DFT results

With DFT-r2SCAN, we obtain for Na4LiCe3S8 in R-3m a N(E$_{F}$) of 0.86 per eV per atom. Calculations on Zr2WCo3 in R-3m with DFT-r2SCAN yield a density ρ of 9.97 g/cm^3. Calculations on Rb2K2V2O7 in C2/m with DFT-r2SCAN yield a minimum vanadium–oxygen bond distance d$_{min}$ of 1.68 Å, a minimum potassium–oxygen bond distance d$_{min}$ of 2.62 Å and a minimum rubidium–oxygen bond distance d$_{min}$ of 2.86 Å. Calculations on Ge$_{2}$Na$_{3}$NpSe$_{6}$ in C2/m, #12 with r2SCAN+rVV10 yield a heat of formation of -1.00 eV atom⁻¹. Calculations on Cl$_{2}$NbSSe in P$\bar{1}$, #2 with r2SCAN+rVV10 yield a main component V$_{zz}$ of the EFG tensor at S of 18.5 ×10²¹ V/m², a sulfur electric field gradient (EFG) asymmetry parameter of 0.15, a magnitude of C$_{Q}$(S) of 31.0 MHz and a highest nuclear quadrupole resonance frequency of sulfur of 15.6 MHz. With r2SCAN+rVV10 shifted to the HSE06 gap, we obtain for baria in P6$_{3}$/mmc, #194 a n(0) of 1.84, an electronic dielectric constant of 3.39, an index of refraction at 589 nm of 1.88, a double refraction at long wavelengths of 0.061, a Δn(589 nm) of 0.069 and an Abbe number V$_{d}$ of 27. In experiments on BaO (Fm-3m), the refractive index is 1.98 (at 589 nm, made by fusion) and the electronic permittivity is 3.9 (from n squared). With DFT-r2SCAN, we obtain for CuGaRhTi in F$\bar{4}$3m, #216 a CIELAB lightness of 76, a CIELAB a* of 3, a b* of 4 and a CIELAB chroma C* of 5. Calculations on AuGeLaZn$_{2}$ in I4mm, #107 with DFT-r2SCAN yield a ρλ along the worst axis of 18.3 ×10⁻¹⁶ Ω m². With DFT-r2SCAN, we obtain for AlPtSc$_{2}$ in Pmm2, #25 an absorptive part of the interband relative permittivity at 3 eV of 12 and an absorptive part of the interband relative permittivity at 5 eV of 10. Calculations on Pt$_{5}$Ti$_{3}$ in Ibam, #72 with DFT-r2SCAN yield a D(E$_{F}$) with spin-orbit interaction of 0.55 per eV per atom and a cohesive energy per atom with spin-orbit coupling (SOC) of 5.96 eV atom⁻¹. With DFT-r2SCAN, we obtain for CoIr in R$\bar{3}$m, #166 a mean imaginary part of the interband dielectric function from 800 to 2500 nm of 72. Calculations on Cs4AmF10 in C2/m with DFT-HSE06 yield a theoretical minimum direct band gap of 2.48 eV. Calculations on FeRu$_{4}$Sc$_{3}$ in P4/mmm, #123 with DFT-r2SCAN yield a bulk modulus K of 164 GPa. Calculations on Ba3Zn4Al2 in C2/m with DFT-r2SCAN yield an absorptive part of the interband relative permittivity at 0.5 eV of 69, an absorptive part of the interband relative permittivity at 0.75 eV of 39, an absorptive part of the interband relative permittivity at 1 eV of 28, an absorptive part of the interband relative permittivity at 1.25 eV of 25, an absorptive part of the interband relative permittivity at 1.5 eV of 20 and an absorptive part of the interband relative permittivity at 2 eV of 11. Calculations on C$_{2}$GaMn$_{2}$Ti in P6$_{3}$/mmc, #194 with DFT-r2SCAN yield a 4p orbital population per Ga atom (occupied states) of 2.3, a normalized first moment of the occupied Ga 4p projected density of states about E$_{F}$ of -3.69 eV, a 2p orbital population per C atom (occupied states) of 3.4 and a normalized first moment of the occupied C 2p projected density of states about E$_{F}$ of -4.58 eV. With DFT-r2SCAN, we obtain for O$_{24}$P$_{6}$Sb$_{5}$ in P1, #1 a total spin mag. moment incl. SO coupling of 1.00 μB per formula unit.